Calculated properties

MnZn [#123], spin-restricted
functional: DFT-r2SCAN
calculated energy band gap: 0.00 eV